Calculated properties

When CuIrS₃ [#12] is calculated with HSE06, the calculated VBM–CBM gap is 0.0 eV.

When AgPdSr₂ [#225] is calculated with HISS, the calculated VBM–CBM gap is 0.0 eV.

When the (001) face of Ga₂Nb₃C [#213] (7.0 Å film) is calculated with SOGGA, the calculated VBM–CBM gap is 0.0 eV.

We ran PBEsol on the (110) face of SnZn₂Mg₃ [#123] (7.0 Å film) and found that its calculated VBM–CBM gap is 0.0 eV.

When NbNiO₄ [#109] is calculated with HSE06, the calculated VBM–CBM gap is 2.2 eV.

We ran HSE06 on the (112̄0) face of Al₂Ga₂NP₃ [#156] (9.2 Å film) and found that its calculated VBM–CBM gap is 2.4 eV.

We ran HSE06 on PbRaTeO₆ [#149] and found that its calculated VBM–CBM gap is 3.3 eV.

When the (10-10) surface of Mn2ZnC [P63/mmc] (12.2 Å film) is calculated with HSE06, the calculated VBM–CBM gap is 0.0 eV.